{"compound": "Cd1 O4 Zn1", "space_group": "P2₁/c, no. 14", "method": "DFT-PBEsol", "remark": "doubtful", "electron effective mass [m_e]": 1.32}
{"compound": "Hg3 S5 Zn2", "space_group": "Cm, no. 8", "method": "DFT-r2SCAN", "electron effective mass [m_e]": 0.09}
{"compound": "Cd2 Cs1 Pb2 Rb3", "space_group": "Pm, no. 6", "method": "DFT-r2SCAN", "electron effective mass [m_e]": 0.36}
{"compound": "Br2 Cd1 Cl2 Rb2", "space_group": "I4/mmm, no. 139", "method": "DFT-r2SCAN", "electron effective mass [m_e]": 0.46}
{"compound": "Cl1 F1 O3 Te2", "space_group": "P1, no. 1", "method": "r²SCAN+D3(BJ)", "electron effective mass [m_e]": 0.71}
{"compound": "Hf1 S3 Se3 Zr2", "space_group": "Cm, no. 8", "method": "r²SCAN+D3(BJ)", "remark": "doubtful", "electron effective mass [m_e]": 0.61}
{"compound": "CsRbAg6S4", "space_group": "C2/m", "method": "DFT-PBEsol", "electron effective mass [m_e]": 0.44}
{"compound": "Al1 In1 N2 O2 Zn2", "space_group": "Pc, no. 7", "method": "mBJ", "electron effective mass [m_e]": 0.28}
{"compound": "TiMnPtAl", "space_group": "F-43m", "method": "DFT-HSE06", "electron effective mass [m_e]": 0.98}
{"compound": "S2 Se3 Te1 W3", "space_group": "Cm, no. 8", "method": "GFN1-xTB (tight binding)", "remark": "doubtful: it relaxed to a cell whose proportions differ from the given one's by over 8%", "electron effective mass [m_e]": 0.52}
{"compound": "Ga1 In5 S3 Se3", "space_group": "Cm, no. 8", "system": "atomically thin sheet, layer number N = 1", "method": "r²SCAN+D3(BJ)", "electron effective mass [m_e]": 0.24}
{"compound": "GaAl3As2Sb2", "space_group": "Cm", "method": "DFT (LDA)", "electron effective mass [m_e]": 0.10}
{"compound": "Cl4 H1 Na5", "space_group": "C2/m, no. 12", "method": "DFT-PBEsol", "electron effective mass [m_e]": 0.67}
{"compound": "Ga4P2SbAs", "space_group": "Pm", "method": "TASK", "electron effective mass [m_e]": 0.14}
{"compound": "Al2 Bi2 Hf1 Pt4 Zr3", "space_group": "C2, no. 5", "method": "DFT-PBEsol", "electron effective mass [m_e]": 0.69}
{"compound": "As2 Mg1 O6", "space_group": "P3̄1m, no. 162", "method": "DFT (LDA)", "electron effective mass [m_e]": 0.37}
{"compound": "As1 B4 P3", "space_group": "I4̄2m, no. 121", "method": "DFT-PBEsol", "remark": "doubtful: it relaxed to a cell whose proportions differ from the given one's by over 8%", "electron effective mass [m_e]": 0.30}
{"compound": "Al2 B4 N5 P1", "space_group": "R3, no. 146", "method": "DFT (LDA)", "electron effective mass [m_e]": 0.78}
{"compound": "Pt1 S3 Se1 Sn1", "space_group": "Cm, no. 8", "method": "r²SCAN-L", "remark": "doubtful", "electron effective mass [m_e]": 0.46}
{"compound": "Cs1 H4 Pd1 Rb1", "space_group": "I4̄m2, no. 119", "method": "HISS", "electron effective mass [m_e]": 0.69}
{"compound": "AgAuAs2O4", "space_group": "Pm", "method": "r²SCAN+D3(BJ)", "remark": "doubtful", "electron effective mass [m_e]": 0.63}
{"compound": "S8 Se2 Sn5", "space_group": "C2/m, no. 12", "method": "HSE06+D3(BJ)", "remark": "doubtful: the k-points may have missed a band edge, or a crossing of bands", "electron effective mass [m_e]": 0.41}
{"compound": "Al1 B1 Sb2", "space_group": "I4̄2d, no. 122", "method": "TASK", "electron effective mass [m_e]": 0.27}
{"compound": "In2ZrCl6", "space_group": "C2/m", "method": "DFT-PBEsol", "electron effective mass [m_e]": 0.88}
{"compound": "Ba1 Cl6 In1 Li1", "space_group": "P312, no. 149", "method": "BEEF-vdW", "electron effective mass [m_e]": 0.75}
{"compound": "Cl4 Na1 O1 Ta1", "space_group": "C2/m, no. 12", "system": "atomically thin sheet, 2-layer-thick film", "method": "HSE06+D3", "remark": "doubtful: the cells may differ in a second way, such as a distortion that only some of them made, so their differences needn't come from the stated change", "electron effective mass [m_e]": 0.88}
{"compound": "Bi1 Br6 Rh1", "space_group": "C2, no. 5", "system": "atomically thin sheet, layer number N = 1", "method": "rVV10", "electron effective mass [m_e]": 2.50}
{"compound": "As4O2SeS3", "space_group": "Cm", "method": "rev-vdW-DF2", "electron effective mass [m_e]": 0.49}
{"compound": "As1 S1 Si1", "space_group": "P1̄, no. 2", "method": "HLE17", "electron effective mass [m_e]": 0.61}
{"compound": "Mg1 S1 Se5 Zn5", "space_group": "Pm, no. 6", "method": "DFT-PBEsol", "electron effective mass [m_e]": 0.11}
{"compound": "Cd2 S1 Se5 Zn4", "space_group": "Cm, no. 8", "method": "DFT-PBEsol", "electron effective mass [m_e]": 0.09}
{"compound": "Cu3 Na3 P2 S8", "space_group": "P1, no. 1", "method": "PBEsol+D3", "electron effective mass [m_e]": 0.33}